DFT results

When Hg2SeTe (R3m) is calculated with MACE-MPA-0 (machine-learned potential) (remark: without LO-TO splitting), the maximum zone-center phonon frequency (no LO-TO splitting) is 140 cm-1.

We ran r²SCAN on Ge3 N8 Si3 (No. 9) (+1.5% isotropic strain within the (001) plane) and found that its calculated bandgap is 3.22 eV.

When scandium hafnium zirconium oxide (Sc4HfZrO10) (No. 38) (-1.5% isotropic strain within the (001) plane) is calculated with GGA-PBEsol, the longest Sc–neighbour distance in the first coordination sphere is 2.261 Å and the out-of-plane strain ε⊥ for the (001) orientation is 1.273 %.

We ran GGA-PBEsol on Cd5Ga3 (Pmmm) (+2% biaxial strain in the (010) plane) (remark: doubtful) and found that its density of states within about 0.2 eV of the Fermi energy is 0.339 states/eV per atom and its strain energy is 3.946 meV atom⁻¹.

When barium hafnium sulfide (Ba2Hf7S16) (No. 148) is calculated with GGA-PBEsol, the hole effective mass mh* harmonically averaged over directions is 1.225 m_e.

When potassium lanthanum vanadium oxide (K2La2V3O10) (No. 139) is calculated with CHGNet 0.3.0 (machine-learned potential), the volume per atom is 13.3 Å^3/atom.

When zirconium(IV) silicate (No. 65) (at a pressure of 3 GPa) is calculated with GGA-PBE, the calculated lowest direct band-gap energy E_dir is 1.318 eV.

When C1 Hf2 O6 (No. 5) is calculated with DFT-LDA, the hole effective mass mh* harmonically averaged over directions is 2.774 m_e.

We ran GGA-PBEsol on BiPd (Cmc21) (-0.8% biaxial strain in the (100) plane) and found that its density of states within about 0.4 eV of the Fermi energy is 0.449 states/eV per atom, its strain energy is 0.691 meV atom⁻¹ and its average in-plane normal stress (+ tensile, − compressive) is -0.639 GPa.

We ran DFT-LDA on sodium magnesium zinc arsenide (Na2MgZnAs2) (No. 115) and found that its CBM effective mass is 0.07 m_e.

We ran SevenNet-0 (machine-learned potential) on hafnium tin platinum sulfide (Hf2Sn2PtS10) (No. 156) (remark: doubtful: it includes the strain energy of another functional's geometry) and found that its heat of formation is -0.84 eV/atom.

When beta-Si3N4 (P63/m) is calculated with LDA (VWN), the calculated lowest direct band-gap energy E_dir is 4.354 eV. Experiment gives Si3N4 (c (cubic), Fd-3m) a band gap of 4.8 eV.